Compound, System, Method, Remark, log10 k_eff (s⁻¹) per molecule at 100 Pa co-reactant pressure and 200 °C, log10 k_eff (s⁻¹) per molecule at 100 Pa co-reactant pressure and 300 °C, log10 k_eff (s⁻¹) per molecule at 100 Pa co-reactant pressure and 400 °C
gas-phase reaction TiF4 + H2S → TiF3(SH) + HF, -, transition-state theory on ωB97M(2)//PBE0-D3(BJ), not checked against measurements; the saddle lies below the separated products; the barrier from the reactants' complex may be much higher, -6.2, -4.5, -3.4
the gas-phase reaction In(NEtMe)3 + H2S → In(NEtMe)2(SH) + HNEtMe, -, transition-state theory on ωB97M(2)//ωB97M-V, not checked against measurements; the reactants first form a complex; the barrier from the reactants' complex may be much higher, 4.6, 4.0, 3.7
gas-phase reaction Si3H8 + H2O → SiH(SiH3)2(OH) + H2, -, transition-state theory on CCSD(T)//PBE0-D3(BJ), not checked against measurements; the barrier from the reactants' complex may be much higher, -15.0, -11.9, -9.7
gas-phase reaction AlMe3 + H2O → AlMe2(OH) + CH4, -, transition-state theory on ωB97M(2)//PBE0-D3(BJ), not checked against measurements; the reactants first form a complex; the barrier from the reactants' complex may be much higher, 3.1, 3.1, 3.1
gas-phase reaction Mg(OtBu)2 + NH3 → Mg(NH2)(OtBu) + tBuOH, -, transition-state theory on CCSD(T)//PBE0-D3(BJ), not checked against measurements; the saddle lies below the separated products; the reactants first form a complex; the barrier from the reactants' complex may be much higher, 1.3, 2.6, 3.5
the gas-phase reaction Rh(iPr-amd)3 + H2 → RhH(iPr-amd)2 + HiPr-amd, "iPr-amd: N,N'-diisopropylacetamidinato", transition-state theory on PBE0-D3(BJ), not checked against measurements; oxidative addition wasn't searched, -9.8, -7.3, -5.6
gas-phase reaction AsI3 + NH3 → AsI2(NH2) + HI, -, transition-state theory on ωB97M-V//PBE0-D3(BJ), not checked against measurements; the saddle lies below the separated products; the barrier from the reactants' complex may be much higher, -3.3, -2.2, -1.4
gas-phase reaction GeH4 + NH3 → GeH3(NH2) + H2, -, transition-state theory on PBE0-D3(BJ), not checked against measurements; the barrier from the reactants' complex may be much higher, -18.4, -14.4, -11.7